DFT results

Compound & Symmetry & Case & measured & Theory & Remark & Result \\
\hline
NaS$_{2}$ & P6$_{3}$/mmc, hexagonal & - & - & RPBE+D3 & - & density of states N(E) averaged over approximately E$_{F}$ ± 0.2 eV 1.024 states/eV per atom; energy per atom referenced to the I-42d structure 937.6 meV per atom \\
ScNbGe$_{2}$F$_{6}$ & Amm2, orthorhombic & - & - & r2SCAN+rVV10 & doubtful & density of states N(E) averaged over approximately E$_{F}$ ± 0.2 eV 0.210 states/eV per atom \\
BaTi$_{2}$SnS$_{6}$ & P4/mmm, tetragonal & on the lattice of PbTi2SnS6 & - & r2SCAN & - & density of states N(E) averaged over approximately E$_{F}$ ± 0.2 eV 0.206 states/eV per atom \\
cubic SrMoO$_{3}$ & Pm-3m, cubic & - & shear modulus = 70 GPa (cubic perovskite) & PBE & - & density of states N(E) averaged over approximately E$_{F}$ ± 0.2 eV 0.380 states/eV per atom; G$_{VRH}$ 82.58 GPa; polycrystalline Young's modulus (Hill) 215.2 GPa; elastic stiffness constant C$_{11}$ 338.7 GPa; elastic stiffness constant C$_{12}$ 103.5 GPa; elastic stiffness constant C$_{44}$ 64.96 GPa \\
HfZr2C3 & P-3m1 & on the lattice of HfTa2C3 & - & PBE & - & density of states N(E) averaged over approximately E$_{F}$ ± 0.2 eV 0.138 states/eV per atom; isotropically averaged Drude plasma energy 3.356 eV; Drude ħω_p (ab-plane component) 3.331 eV; Drude plasma frequency for light polarized along c 3.406 eV; direction-averaged ρλ 29.20 10⁻¹⁶ Ω m²; bulk resistivity × MFP, basal plane 29.73 10⁻¹⁶ Ω m² \\
RhCoAl$_{2}$ & P4/mmm, tetragonal & - & - & AM05 & - & density of states N(E) averaged over approximately E$_{F}$ ± 0.2 eV 0.417 states/eV per atom; average Fermi velocity 3.131 10⁵ m/s; highest spin magnetic moment among all atomic sites 0.000 μB \\
Co$_{2}$P & Fm-3m, cubic & +2.25% biaxial strain in the (001) plane, other dimensions held & - & LDA & doubtful & density of states N(E) averaged over approximately E$_{F}$ ± 0.2 eV 0.559 states/eV per atom \\
InAs & P6$_{3}$/mmc, hexagonal & - & - & BLYP & - & density of states N(E) averaged over approximately E$_{F}$ ± 0.2 eV 0.535 states/eV per atom; average Fermi velocity 6.545 10⁵ m/s \\
TaMoN$_{2}$ & Imm2, orthorhombic & - & - & vdW-DF-cx & - & density of states N(E) averaged over approximately E$_{F}$ ± 0.2 eV 0.348 states/eV per atom; average Fermi velocity 5.013 10⁵ m/s \\
V$_{3}$PdCu$_{3}$In & P4mm, tetragonal & - & - & PBE & - & density of states N(E) averaged over approximately E$_{F}$ ± 0.2 eV 0.789 states/eV per atom \\
Ag$_{2}$CuIn & P3m1, trigonal & +6.75% shear strain between [11-20] and [0001] & - & rev-vdW-DF2 & - & density of states N(E) averaged over approximately E$_{F}$ ± 0.2 eV 0.282 states/eV per atom; average Fermi velocity 10.19 10⁵ m/s; E$_{strained}$ − E$_{unstrained}$ 6.867 meV per atom; tangential stress 1.613 GPa \\
Sc$_{2}$Hf$_{5}$ZrN$_{2}$ & Amm2, orthorhombic & -2.25% biaxial strain in the (100) plane & - & PBE & - & density of states N(E) averaged over approximately E$_{F}$ ± 0.2 eV 0.665 states/eV per atom; E$_{strained}$ − E$_{unstrained}$ 16.16 meV per atom; average in-plane stress (tensile positive) -6.401 GPa \\